First-principles data

Calculations on Al2NiSc (Cmcm) ((100)-oriented single crystal, current in the (100) plane at 90° to [001], completely diffuse boundary scattering at the surfaces) with r2SCAN + a Boltzmann size-effect model (remark: not checked against measurements; its bulk resistivity comes from a calculation that missed its lab check) yield an electrical resistivity at T = 295 K for a square cross-section interconnect line with 5 nm width of 39.2 μΩ·cm, an electrical resistivity at T = 295 K for a square cross-section interconnect line with 10 nm width of 30.8 μΩ·cm and an electrical resistivity at T = 295 K for a square cross-section interconnect line with 20 nm width of 26.1 μΩ·cm.
Calculations on the reaction [C4H7O]* + Ru(EtCp)(dmpd) → dmpd* + [C4H7O]Ru(EtCp)* (Ru(EtCp)(dmpd) = (2,4-dimethylpentadienyl)(ethylcyclopentadienyl)ruthenium) at a full inhibitor layer of butanal (bound by butanal → C4H7O* + ½ H2; 3.8 per nm²) on Ru(0001) (clean surface) (supercell area 1.57 nm², p_gas = 10 Pa) with transition-state theory on r2SCAN+rVV10 (remark: not checked against measurements; from a constrained structure, not a true saddle; with estimated vibrations) yield a log10 of the first-order pre-exponential factor for reaction of the adsorbed species in s⁻¹ at 250 °C of 14.0 and a log k (base 10, k in s⁻¹) for the surface reaction from the adsorbed state at 250 °C of -36.1.
With DFT-HSE06, we obtain for wurtzite Al0.67Sc0.33N with substitutional Si (4.17% of cations) and substitutional C (4.17% of anions) (σ = 0, single SQS configuration, Al30Sc16Si2C2N46) a static dielectric constant perpendicular to c at fixed strain of 9.48 and a static relative permittivity εr along c at constant strain of 13.57.
Calculations on the reaction TiCl3* → TiCl2* + Cl* (further dissociation; following TiCl4 → TiCl3* + Cl*; the grafted Ti is bonded to three Ir of the surface) on clean iridium (111) surface (1.02 nm² surface cell) with rev-vdW-DF2//r2SCAN+rVV10 (remark: not checked against measurements) yield an E_act of 0.42 eV and a ΔE‡_rev of 0.16 eV.
With LAK ΔSCF on r2SCAN geometries, we obtain for an O atom (of a hydroxyl; neighbours Zn at 1.98 Å (which has 5 O), Zn at 2.11 Å (4 O), In at 2.28 Å (5 O); H at 0.994 Å; 0.99 Å from the defect) at an O vacancy holding two H (charge +2; as one H on metal and a hydroxyl; the missing O was bonded to 2 In, 1 Ga and 1 Zn; nearest metals In at 2.1 Å, Zn at 2.2 Å, In at 2.2 Å, Ga at 2.4 Å and Ga at 3.7 Å) in amorphous oxide with a metal composition of In:Ga:Zn = 10:1:1 (remark: a learned potential made the glass; without the cell's charged background, about 0.2 eV higher per unit of positive charge) a ΔBE(O 1s) relative to the O mean in the defect-free film of 1.26 eV.
With ωB97M-V//ωB97X-D3(BJ), we obtain for the homogeneous gas-phase silylation step Al(CH3)2Cl + SiH4 → Al(SiH3)(CH3)Cl + CH4 (remark: not checked against measurements) a H(products) − H(reactants) at 298 K of 7.6 kJ mol⁻¹, a reaction Gibbs energy ΔrG at 100 °C and 1 bar of 5.5 kJ mol⁻¹, a reaction Gibbs energy ΔrG at 200 °C and 1 bar of 5.1 kJ mol⁻¹, a reaction Gibbs energy ΔrG at 300 °C and 1 bar of 4.7 kJ mol⁻¹ and a reaction Gibbs energy ΔrG at 400 °C and 1 bar of 4.4 kJ mol⁻¹.
Calculations on the gas-phase reaction WOCl4(OH2) → WOCl4 + H2O with PBE0-D3(BJ) (remark: this method missed its lab check) yield a bond dissociation enthalpy, ΔH_298 of 53.7 kJ mol⁻¹ and an entropy of reaction, ΔS_rxn (T = 298 K, P = 1 bar) of 126 J/(mol K).
With ωB97M-V/SMD//B3LYP-D4, we obtain for INT2 for In–As cleavage by HBr in the InAs cluster model InCl2(H2O)-AsH2 in aqueous solution (3 further explicit waters, etchant at 1 mol/L, its parts already together, a path on which the metal first binds the new group; at this point: with the bond whole and a new group other than water on the metal) a WBI of the In–As bond to the leaving group of 0.49, an IAO atomic charge at the In centre of 1.04 e, an IAO charge q(As) of the leaving atom of 0.29 e and a Wiberg bond index (WBI) for the new In-Br bond of 0.65.
With r2SCAN+rVV10, we obtain for H2 adsorbed on a full inhibitor layer of benzotriazole (bound by benzotriazole + OH* → C6H4N3* + H2O; 3.6 per nm²) on amorphous Al2O3 with 7.2 OH/nm² (1.11 nm² supercell) (remark: includes a surface proton's move; one patch of a glass that a learned potential made; the slab has a lower form) a supercell dipole moment change due to adsorption, positive when the positive end points to the vacuum of 0.22 e Å, a vibrational zero-point term in the adsorption energy of 0.13 eV and a ΔS_ads^harm at 250 °C, 1 bar of -86 J/(mol K).
With harmonic free energies on optB88-vdW//rev-vdW-DF2, we obtain for a layer of Cl adatoms on Si-terminated ZrSi2(021) (lattice parameters c < a < b) (surface cell area 0.92 nm²) (remark: not checked against measurements; rough, and ignores reactions; a lower bound, as no denser layer was counted) an equilibrium adlayer density at 200 °C in 10 Pa Cl2 of 10.9 per nm², an equilibrium adlayer density at 300 °C in 10 Pa Cl2 of 10.9 per nm² and an equilibrium adlayer density at 400 °C in 10 Pa Cl2 of 10.9 per nm².
Calculations on a Zn atom (bonded to 4 O; 2.65 Å from the defect) at interstitial H (charge -1; as a hydroxyl; nearest metals Ga at 2.4 Å, Zn at 2.6 Å, In at 2.7 Å, In at 2.7 Å and Zn at 3.0 Å) in amorphous In-Ga-Zn oxide (In:Ga:Zn = 1:3:6) with DFT-r2SCAN (remark: such values missed their lab check; a learned potential made the glass; metals trap two of the electrons, and in HSE06 such forms are almost never as stable as charge +1) yield a ⁶⁷Zn quadrupolar coupling constant C_Q of -13.3 MHz and a ηQ of 0.65.
Calculations on single-layer GeS with the SnS-type structure (at -2% biaxial strain, in a form with the cell's two metals shifted opposite ways, on the polar form's lattice) with r2SCAN+rVV10 (remark: not checked against measurements; the gap closes away from the polar form, so it's sensitive to the k-mesh) yield an E_tot w.r.t. the polar form of 253.23 meV per 4-atom cell.
Calculations on the gas-phase reaction In(dmae)3 → In(dmae)2 + dmae (dmae: 2-dimethylaminoethoxo) with r2SCAN-D4//PBE0-D3(BJ) (remark: not checked against measurements) yield a bond dissociation enthalpy, ΔH_298 of 296.3 kJ mol⁻¹.
Calculations on a Ni substitutional on Si in 4H-silicon carbide (Si_h site, net magnetic moment 3 μB when the charge is -1 and 2 μB when it is -2) with DFT-HSE06 (remark: such barriers missed their lab check, and real ones can be far lower) yield an electron capture barrier from Marcus theory (initial charge state -1) of 0.27 eV.
Calculations on an O atom (bonded to 3 In and 1 Ga; to 2 In and 1 Ga without the defect; 3.79 Å from the defect) at interstitial H (charge -1; as a hydroxyl; nearest metals In at 2.2 Å, Zn at 2.4 Å, Zn at 2.5 Å, In at 2.5 Å and In at 2.9 Å) in amorphous oxide with a metal composition of In:Ga:Zn = 5:1:6 with DFT-r2SCAN (remark: not checked against measurements; a learned potential made the glass; metals trap two of the electrons, and in HSE06 such forms are almost never as stable as charge +1; includes a lasting rearrangement of the glass; without the cell's charged background, about 0.2 eV higher per unit of positive charge; with the core hole its sign may differ) yield an initial-state O 1s core-level binding energy shift relative to the O average in the defect-free film of -0.09 eV and an O 1s binding energy shift in the initial-state approximation, relative to the same atom without the defect of -0.04 eV.
Calculations on w-Al0.67Sc0.33N with mutually compensating cation and nitrogen vacancies (2.08% and 2.08% of the respective sublattices) (σ = 0, single SQS configuration, Al31Sc16N47) with DFT-HSE06 yield a static dielectric constant perpendicular to c at fixed strain of 9.32 and a static relative permittivity εr along c at constant strain of 13.77.